Computed values

## reaction 1/2 [Cu(iPr-amd)]2(g) + 3/2 [AlI3]2(g) + 11/2 H2(g) → CuAl2(s) + AlH2(iPr-amd)(g) + 9 HI(g), iPr-amd: N,N'-diisopropylacetamidinate
RPBE//rev-vdW-DF2 results
remark: this method missed its lab check, putting depositions too far uphill
ZPE-uncorrected reaction energy (electronic energies only): 7.36 eV
reaction free energy ΔG(T = 200 °C, pi = 1 bar for each gas): 4.92 eV
reaction free energy ΔG(T = 300 °C, pi = 1 bar for each gas): 4.48 eV
reaction free energy ΔG(T = 400 °C, pi = 1 bar for each gas): 4.05 eV

## (2×1) Si(001) with H termination everywhere else, band of the B-Cl stretch of Cl bonded to B (mixed with the Si-B stretch of B bonded to two Cl and Si; one mode per cell) at the reacting site after the step BCl3(g) → BCl2* + Cl* (at the two atoms of one dimer (bare Si and bare Si)), cell covering 2.4 square nanometres
GGA-PBEsol results
remark: the product may have lower forms
harmonic frequency ω: 847 cm-1

## OH⁻-mediated Si–N bond breaking in the Si(OH)3-NH2 cluster model of silicon nitride in water, 1 further explicit water, etchant at 1 mol/L, associative path
PBE0-D3(BJ)/SMD//B3LYP-D4 results
remark: this method missed its lab check; with so few waters the separated reactants lie too high, so the etchant seems too reactive; ωB97M-V's Si-N barriers are far below those from measured etch rates
effective activation Gibbs energy at 25 °C (maximum rise above the lowest preceding minimum, reactants included): 52.8 kJ mol⁻¹
log10 of the Eyring rate constant per bond (s⁻¹) at 25 °C and 1 M etchant: 3.5

## gas-phase reaction NbO(NMe2)3 → Nb(O)H(NMe2)2 + MeN=CH2
r²SCAN-D4//PBE0-D3(BJ) results
remark: not checked against measurements
reaction enthalpy ΔHr at T = 298 K: 190.7 kJ mol⁻¹